Simulation summary

[HSE06 on r²SCAN geometries] amorphous Ga-Zn-O with Ga:Zn = 2:1, O atom (bonded to 2 Ga and 1 Zn; 3.38 Å from the defect) at interstitial H (charge -1; as a hydroxyl; nearest metals Zn at 2.3 Å, Ga at 2.4 Å, Ga at 2.5 Å, Ga at 2.7 Å and Ga at 2.8 Å) (remark: such values missed their lab check; a learned potential made the glass; metals trap two of the electrons; includes a lasting rearrangement of the glass): C_Q(¹⁷O) = 5.29 MHz
[DFT (r2SCAN)] amorphous In-Ga-O with In:Ga = 1:2, O atom (bonded to 2 In and 2 Ga; to 1 In and 2 Ga without the defect; 2.87 Å from the defect) at interstitial H (charge -1; as a hydroxyl; nearest metals Ga at 2.3 Å, In at 2.5 Å, In at 2.5 Å, In at 2.8 Å and Ga at 3.1 Å) (remark: such values missed their lab check; a learned potential made the glass; metals trap two of the electrons, and in HSE06 such forms are almost never as stable as charge +1; includes a lasting rearrangement of the glass): C_Q(¹⁷O) = -2.41 MHz, asymmetry parameter η of the electric field gradient tensor = 0.49
[DFT (r2SCAN)] amorphous In-Ga-O with In:Ga = 1:1, O atom (bonded to 2 In and 1 Ga; 2.14 Å from the defect) at interstitial H (charge +1; as a hydroxyl; nearest metals Ga at 2.5 Å, In at 2.6 Å, Ga at 2.6 Å, Ga at 2.7 Å and In at 2.8 Å) (remark: such values missed their lab check; a learned potential made the glass; includes a lasting rearrangement of the glass): C_Q(¹⁷O) = 5.24 MHz, asymmetry parameter η of the electric field gradient tensor = 0.51
[HSE06 on r²SCAN geometries] amorphous In-Ga oxide (In:Ga = 2:1), O atom (bonded to 3 In and 1 Ga at 1.91 to 2.52 Å), defect-free, quenched sample 4 (remark: such values missed their lab check; a learned potential made the glass; the sign means little, as η is near 1): C_Q(¹⁷O) = 3.11 MHz
[DFT (r2SCAN)] amorphous In-Ga-Zn oxide (In:Ga:Zn = 1:2:1), O atom (bonded to 1 In, 1 Ga and 1 Zn at 1.84 to 2.06 Å), defect-free, quenched sample 8 (remark: such values missed their lab check; a learned potential made the glass): C_Q(¹⁷O) = 5.23 MHz, asymmetry parameter η of the electric field gradient tensor = 0.57
[DFT (r2SCAN)] amorphous Ga-Zn oxide (Ga:Zn = 1:2), O atom (bonded to 1 Ga and 2 Zn; 2.93 Å from the defect) at an O vacancy holding one H (charge +1; as H on metal; the missing O was bonded to 1 Ga and 2 Zn; nearest metals Ga at 1.8 Å, Zn at 1.9 Å, Zn at 2.4 Å, Zn at 3.3 Å and Zn at 3.4 Å) (remark: such values missed their lab check; a learned potential made the glass; the sign means little, as η is near 1): C_Q(¹⁷O) = 3.65 MHz, asymmetry parameter η of the electric field gradient tensor = 0.90
[HSE06 on r²SCAN geometries] amorphous In-Zn-O with In:Zn = 1:2, O atom (bonded to 1 In and 4 Zn at 1.94 to 2.26 Å), defect-free, quenched sample 5 (remark: such values missed their lab check; a learned potential made the glass): C_Q(¹⁷O) = -1.54 MHz
[HSE06 on r²SCAN geometries] In-Ga-Zn oxide (amorphous, 1:4:1 metal atomic ratio), O atom (bonded to 1 In and 2 Ga; 3.86 Å from the defect) at an O vacancy (charge +2; the missing O was bonded to 3 Ga; nearest metals Ga at 2.4 Å, Ga at 2.8 Å, Ga at 2.9 Å, Ga at 3.2 Å and Ga at 3.3 Å) (remark: such values missed their lab check; a learned potential made the glass; includes a lasting rearrangement of the glass): C_Q(¹⁷O) = 3.66 MHz
[DFT (r2SCAN)] amorphous Ga-Zn-O with Ga:Zn = 1:1, O atom (bonded to 2 Ga and 1 Zn; 2.53 Å from the defect) at an O vacancy holding two H (charge 0; as two H on metals; the missing O was bonded to 2 Ga and 1 Zn; nearest metals Ga at 1.8 Å, Ga at 1.9 Å, Zn at 2.4 Å, Zn at 2.6 Å and Ga at 3.4 Å) (remark: such values missed their lab check; a learned potential made the glass; includes a lasting rearrangement of the glass): C_Q(¹⁷O) = 4.42 MHz, asymmetry parameter η of the electric field gradient tensor = 0.71
[HSE06 on r²SCAN geometries] amorphous In2O3 (a-In2O3), O atom (bonded to 3 In; 3.14 Å from the defect) at interstitial H (charge +1; as a hydroxyl; nearest metals In at 2.6 Å, In at 2.7 Å, In at 2.8 Å, In at 2.9 Å and In at 2.9 Å) (remark: such values missed their lab check; a learned potential made the glass): C_Q(¹⁷O) = 4.10 MHz
[DFT (r2SCAN)] amorphous In-Ga-O with In:Ga = 3:1, O atom (bonded to 2 In and 2 Ga at 1.99 to 2.14 Å), defect-free, quenched sample 8 (remark: such values missed their lab check; a learned potential made the glass): C_Q(¹⁷O) = -0.89 MHz, asymmetry parameter η of the electric field gradient tensor = 0.46
[LAK on r²SCAN geometries] In-Ga-Zn oxide (amorphous, 2:1:3 metal atomic ratio), O atom (neighbours Zn at 1.94 Å (which has 5 O), In at 1.98 Å (6 O), In at 2.03 Å (6 O); 2.8 Å from the defect) at interstitial H (charge -1; as H on metal; nearest metals Ga at 1.6 Å, Zn at 1.9 Å, Zn at 3.1 Å, In at 3.2 Å and In at 3.3 Å) (remark: such values missed their lab check; a learned potential made the glass; usually not the lowest form at this charge; includes a lasting rearrangement of the glass): C_Q(¹⁷O) = 4.06 MHz, asymmetry parameter η of the electric field gradient tensor = 0.31
[HSE06 on r²SCAN geometries] In-Ga-Zn oxide (amorphous, 3:2:1 metal atomic ratio), O atom (bonded to 1 In and 2 Ga at 1.89 to 2.14 Å), defect-free, quenched sample 3 (remark: such values missed their lab check; a learned potential made the glass): C_Q(¹⁷O) = 4.45 MHz
[DFT (r2SCAN)] In-Ga-Zn oxide (amorphous, 1:3:6 metal atomic ratio), O atom (bonded to 1 Ga and 3 Zn; 3.25 Å from the defect) at interstitial H (charge -1; as a hydroxyl; nearest metals Ga at 2.5 Å, Zn at 2.7 Å, Ga at 2.8 Å, Zn at 2.9 Å and In at 2.9 Å) (remark: such values missed their lab check; a learned potential made the glass; metals trap two of the electrons, and in HSE06 such forms are almost never as stable as charge +1; includes a lasting rearrangement of the glass): C_Q(¹⁷O) = -2.88 MHz, asymmetry parameter η of the electric field gradient tensor = 0.28
[DFT (r2SCAN)] amorphous In-Ga-Zn oxide (In:Ga:Zn = 1:3:2), O atom (neighbours Ga at 1.85 Å (which has 4 O), Ga at 1.88 Å (4 O), Zn at 1.96 Å (4 O); 3.54 Å from the defect) at an O vacancy (charge 0; the missing O was bonded to 1 Ga and 3 Zn; nearest metals Zn at 1.2 Å, Ga at 1.4 Å, Zn at 3.0 Å, Zn at 3.2 Å and Ga at 3.2 Å) (remark: such values missed their lab check; a learned potential made the glass; includes a lasting rearrangement of the glass): C_Q(¹⁷O) = 4.95 MHz, asymmetry parameter η of the electric field gradient tensor = 0.21
[DFT (r2SCAN)] amorphous Ga-Zn-O with Ga:Zn = 5:1, O atom (bonded to 2 Ga and 1 Zn; 2.89 Å from the defect) at an O vacancy holding two H (charge +2; as one H on metal and a hydroxyl; the missing O was bonded to 3 Ga; nearest metals Ga at 1.9 Å, Ga at 2.0 Å, Ga at 2.1 Å, Zn at 3.0 Å and Ga at 3.1 Å) (remark: such values missed their lab check; a learned potential made the glass): C_Q(¹⁷O) = 6.33 MHz, asymmetry parameter η of the electric field gradient tensor = 0.54
[DFT (r2SCAN)] amorphous Ga2O3 (a-Ga2O3), O atom (bonded to 3 Ga at 1.85 to 2.00 Å) (the lower in coupling of 2 such), defect-free, quenched sample 5 (remark: such values missed their lab check; a learned potential made the glass): C_Q(¹⁷O) = 5.11 MHz, asymmetry parameter η of the electric field gradient tensor = 0.46
[LAK on r²SCAN geometries] amorphous In-Zn-O with In:Zn = 5:1, O atom (bonded to 3 In and 1 Zn; 2.90 Å from the defect) at interstitial H (charge +1; as a hydroxyl; nearest metals In at 2.6 Å, In at 2.6 Å, In at 2.6 Å, In at 2.8 Å and Zn at 2.8 Å) (remark: such values missed their lab check; a learned potential made the glass; includes a lasting rearrangement of the glass): C_Q(¹⁷O) = 2.43 MHz
[LAK on r²SCAN geometries] In-Ga-Zn oxide (amorphous, 10:1:1 metal atomic ratio), O atom (bonded to 3 In; 3.57 Å from the defect) at an O vacancy (charge 0; the missing O was bonded to 4 In; nearest metals In at 1.5 Å, In at 1.9 Å, In at 2.4 Å, In at 2.6 Å and In at 3.7 Å) (remark: such values missed their lab check; a learned potential made the glass; includes a lasting rearrangement of the glass): C_Q(¹⁷O) = 4.45 MHz
[HSE06 on r²SCAN geometries] amorphous Ga-Zn-O with Ga:Zn = 1:5, O atom (bonded to 1 Ga and 3 Zn; 2.73 Å from the defect) at an O vacancy (charge 0; the missing O was bonded to 1 Ga and 2 Zn; nearest metals Zn at 1.6 Å, Zn at 1.6 Å, Ga at 2.4 Å, Zn at 2.7 Å and Zn at 2.8 Å) (remark: such values missed their lab check; a learned potential made the glass): C_Q(¹⁷O) = -3.05 MHz
[DFT (r2SCAN)] amorphous In-Zn-O with In:Zn = 2:1, O atom (bonded to 3 In and 1 Zn; 2.87 Å from the defect) at an O vacancy (charge +2; the missing O was bonded to 2 In and 2 Zn; nearest metals Zn at 2.1 Å, In at 2.4 Å, Zn at 2.5 Å, In at 2.7 Å and In at 3.2 Å) (remark: such values missed their lab check; a learned potential made the glass): C_Q(¹⁷O) = 3.27 MHz, asymmetry parameter η of the electric field gradient tensor = 0.44
[HSE06 on r²SCAN geometries] amorphous In-Ga-O with In:Ga = 1:5, O atom (bonded to 2 In and 2 Ga at 1.88 to 2.42 Å), defect-free, quenched sample 6 (remark: such values missed their lab check; a learned potential made the glass): C_Q(¹⁷O) = 3.61 MHz
[LAK on r²SCAN geometries] amorphous In-Zn oxide (In:Zn = 1:1), O atom (bonded to 2 In and 2 Zn; 3.60 Å from the defect) at an O vacancy (charge 0; the missing O was bonded to 1 In and 2 Zn; nearest metals Zn at 1.7 Å, In at 1.8 Å, Zn at 2.3 Å, Zn at 3.4 Å and Zn at 3.5 Å) (remark: such values missed their lab check; a learned potential made the glass; the structure isn't a minimum in HSE06): C_Q(¹⁷O) = -1.64 MHz
[LAK on r²SCAN geometries] amorphous InGaZnO4 (a-InGaZnO4), O atom (bonded to 3 In and 1 Ga; 3.87 Å from the defect) at interstitial H (charge +1; as a hydroxyl; nearest metals In at 2.5 Å, Zn at 2.5 Å, Zn at 2.5 Å, Ga at 2.8 Å and Zn at 3.1 Å) (remark: such values missed their lab check; a learned potential made the glass): C_Q(¹⁷O) = 1.74 MHz
[HSE06 on r²SCAN geometries] amorphous In-Ga-Zn oxide (In:Ga:Zn = 2:1:2), O atom (bonded to 1 In and 3 Zn; 3.34 Å from the defect) at interstitial H (charge +1; as a hydroxyl; nearest metals Zn at 2.5 Å, Zn at 2.6 Å, In at 2.8 Å, In at 2.8 Å and In at 3.2 Å) (remark: such values missed their lab check; a learned potential made the glass; includes a lasting rearrangement of the glass): C_Q(¹⁷O) = -3.06 MHz
[DFT (r2SCAN)] In-Ga-Zn oxide (amorphous, 4:1:1 metal atomic ratio), O atom (bonded to 4 In at 2.12 to 2.26 Å), defect-free, quenched sample 5 (remark: such values missed their lab check; a learned potential made the glass): C_Q(¹⁷O) = 2.34 MHz, asymmetry parameter η of the electric field gradient tensor = 0.86